First-principles data

Crystal	Symmetry	Theory	Δn at 248 nm (HSE06 bands)	248 nm refractive index calculated with the HSE06 hybrid functional
Ag<sub>2</sub>SnTe<sub>2</sub>S	Cmc2<sub>1</sub>	HSE06 hybrid DFT	0.420	2.51
Cu2SiSe3	Cc	HSE06 hybrid DFT	0.510	2.79